With DFT-HSE06, we obtain for Ti on Hf's site next to Y on Hf's site in monoclinic HfO2 (P21/c) (in its lowest form at each charge) (remark: not checked against measurements) a charge-state -1 relaxation volume, Fermi level pinned to the valence band edge of 2.9 Å3, a relaxation volume of the defect with charge -1, electron chemical potential at the CBM of 2.8 Å3, a ∂E^f/∂ε_biax, (001) plane, tensile ε > 0, q = -1, EF = VBM of -33 meV/% and a strain derivative of the defect formation energy under uniaxial tension along [100], charge state -1, Fermi level at the VBM of -50 meV/%. With HISS + one-dimensional multiphonon theory with HSE06 coupling, we obtain for a K_i-C_O pair in α-quartz silicon(IV) oxide (P3221, No. 154) (spin state with total moment 2 μB for defect charge +1 and 1 μB for defect charge 0, metastable form of the defect at charge +1) (remark: a lower electronic state was found; one vibration describes it poorly; from an extrapolated curve; near or past the s-wave limit, so it only shows fast capture; such values missed their lab check badly, and real capture can be far faster) a hole capture cross-section σp at 300 K via direct multiphonon emission, defect charge q = 0 before capture of 9.6e-15 cm².